Simulation summary

According to DFT (r2SCAN), tetragonal Al17Fe4Yb5Si6 [P4/mmm, #123] has a states at the Fermi level of 0.39 per eV per atom.
At the r2SCAN+U+rVV10 level, orthorhombic NiI2F2 [Cmmm, #65] shows a states at the Fermi level of 0.57 per eV per atom.
According to DFT (r2SCAN), Sc5MgRh6 [Immm] has a states at the Fermi level of 0.26 per eV per atom.
According to DFT (r2SCAN), Sr3Sn2Si2 [Immm] has a states at the Fermi level of 0.51 per eV per atom.
At the DFT (r2SCAN) level, orthorhombic Al2ZnLa [Pnma, #62] shows a states at the Fermi level of 0.48 per eV per atom.
According to DFT (r2SCAN), tetragonal InAu3Zr4 [P4/mmm, #123] has a states at the Fermi level of 0.74 per eV per atom.
At the DFT (r2SCAN) level, tetragonal Au4AgSr2Ge3 [P-4m2, #115] shows a states at the Fermi level of 0.34 per eV per atom.
According to DFT (r2SCAN), tetragonal Os4PrB4 [P4_2/n, #86] has a states at the Fermi level of 0.70 per eV per atom.
At the DFT (r2SCAN) level, tetragonal GaCu12Ge3 [P4/mmm, #123] shows a states at the Fermi level of 0.27 per eV per atom.
At the DFT (r2SCAN) level, orthorhombic TaTiB4 [Immm, #71] shows a states at the Fermi level of 0.23 per eV per atom.
According to DFT (r2SCAN), rhombohedral GaRhCo2Sc4 [R-3m, #166] has a states at the Fermi level of 0.27 per eV per atom.
At the r2SCAN+rVV10 level, rhombohedral InY2Se [R-3m, #166] shows a states at the Fermi level of 0.42 per eV per atom.